Computed values

formula; space group; system; theory; remark; result
rhombohedral dibismuth triselenide; -; Si_Se center, at the 6c position, 3 × Bi at ⟨d⟩ = 2.85 Å; HSE06; "a further charge may be stable; this method missed its lab check"; "highest thermodynamically stable charge state 4 e; lower end of the stable charge-state range 0.00 e"
magnesium zinc selenide (MgZn7Se8); No. 216; Au_i center, ordered alloy; HSE06; "a lower state may be missing; this method missed its lab check"; "highest thermodynamically stable charge state 1 e; lower end of the stable charge-state range 0.00 e"
hafnon (hafnium(IV) silicate); -; Gd_Si center; HSE06; "the carriers may be the host's own; a charge may not be stable; not checked against measurements"; highest thermodynamically stable charge state 3 e
ferroelectric lithium metatantalate; -; Sr_Ta center; HSE06; -; "highest thermodynamically stable charge state 3 e; lower end of the stable charge-state range -3 e"